r²SCAN (VASP) gives P occupying the Si lattice site at a (4,4)-type quadruple Shockley fault lying in the (0001) plane of hexagonal SiC in P6₃mc, No. 186 (4H structure, Zhdanov symbol written toward the silicon face, +1 charge state, energy zero at its cubic site in the bulk on the lower-energy side of the polar stacking fault) (remark: not checked against measurements; uncertain by about 0.01 eV from the potential step across the fault) a relative defect energy ΔE at a hexagonal (h) site 0.9 Å from the fault mid-plane towards the anion-polar face of 0.172 eV, an E_seg (cubic stacking, 1.6 Å from the fault midplane toward the cation face) of 0.123 eV, a relative defect energy ΔE at a cubic (k) site 3.5 Å from the fault mid-plane towards the anion-polar face of 0.099 eV, an E_seg (cubic stacking, 4.1 Å from the fault midplane toward the cation face) of 0.161 eV and an E_site at d = 14.2 Å from the fault center (cation-face side, hexagonal layer) of 0.298 eV.